Simulation summary

CoNi6Sb (P4/mmm), +1% biaxial strain in the (110) plane, other dimensions held by r2SCAN → mean nearest-neighbor separation 2.498 Å, shortest center-to-vertex distance in the Ni coordination polyhedron 2.482 Å, distance from nickel to the furthest atom in its first coordination sphere 2.642 Å
Pb2FeNbO6 (Fm-3m), +2.4% uniaxial strain along [110], other dimensions held by HSE06 (remark: not the ground state) → mean nearest-neighbor separation 2.152 Å, shortest center-to-vertex distance in the Fe coordination polyhedron 2.012 Å, distance from iron to the furthest atom in its first coordination sphere 2.048 Å